Computed values

At the r²SCAN shifted to the HSE06 gap level, Sr3AgSbO6 in R-3c shows a long-wavelength refractive index of 1.90, an ε∞ of 3.62, an index of refraction at 589 nm of 1.94, a long-wavelength Δn of 0.038, a birefringence value (Δn) at λ = 589 nm of 0.043 and a V-number of 37. According to r²SCAN, La2AgAuSi2 in P-6m2 has a ΔEf of -0.78 eV/atom. At the r²SCAN+rVV10 level, C4H18B10N2 in C2/c shows a C–H nearest-neighbor distance of 1.09 Å, a C–N nearest-neighbor distance of 1.15 Å and a H–B nearest-neighbor distance of 1.19 Å. According to r²SCAN, B13C2 in R-3m has a worst-axis ρ0λ of 23.6 ×10⁻¹⁶ Ω m². According to r²SCAN, CuInGa in F-43m has an absorptive part of the interband relative permittivity at 0.5 eV of 34, an absorptive part of the interband relative permittivity at 0.75 eV of 36, an absorptive part of the interband relative permittivity at 1 eV of 24, an absorptive part of the interband relative permittivity at 1.25 eV of 14, an absorptive part of the interband relative permittivity at 1.5 eV of 12 and an absorptive part of the interband relative permittivity at 2 eV of 43. At the r²SCAN+rVV10 level, Sr2Pd3Sb3 in Immm shows an average interband contribution to Im(ε) in the 800–2500 nm range of 19. According to r²SCAN+rVV10, NaAc2InTe4 in P2/m has a hole mass 12° off the ab-plane normal of 0.25 m0, a mh* along b of 0.26 m0 and a hole effective mass at 12 degrees from the crystallographic a direction of 0.42 m0. According to r²SCAN, La2Sc4Si3O2 in I4/mmm (remark: metallic, and in good metals electrons carry most of the heat) has a K/μ of 1.47, a speed of longitudinal sound waves of 6.32 km/s, a transverse sound velocity of 3.78 km/s, an average sound velocity of 4.18 km/s, a θ_Debye of 459 K and an amorphous limit of the lattice thermal conductivity of 1.0 W/(m·K).